formation of PtCl(CO)2 and SiH3Cl from PtCl2(CO)2 and SiH3 via gas-phase abstraction by ωB97M-V//ωB97X-D3(BJ) (remark: this method missed its lab check on transition metals' reaction enthalpies; strong spin-orbit coupling is left out) -> H(products) − H(reactants) at 298 K -141.8 kJ/mol, Gibbs free energy of reaction at 100 °C and 1 bar -151.2 kJ/mol, Gibbs free energy of reaction at 200 °C and 1 bar -153.5 kJ/mol, Gibbs free energy of reaction at 300 °C and 1 bar -155.7 kJ/mol, Gibbs free energy of reaction at 400 °C and 1 bar -157.8 kJ/mol
gas-phase silylation Cu(acac)2 + Si2H6 → Cu(SiH3)(acac) + SiH3OC(CH3)(CHC(CH3)(O)), acac: acetylacetonate by ωB97M-V//ωB97X-D3(BJ) (remark: not checked against measurements) -> H(products) − H(reactants) at 298 K 75.3 kJ/mol, Gibbs free energy of reaction at 100 °C and 1 bar 59.9 kJ/mol, Gibbs free energy of reaction at 200 °C and 1 bar 56.1 kJ/mol, Gibbs free energy of reaction at 300 °C and 1 bar 52.4 kJ/mol, Gibbs free energy of reaction at 400 °C and 1 bar 48.8 kJ/mol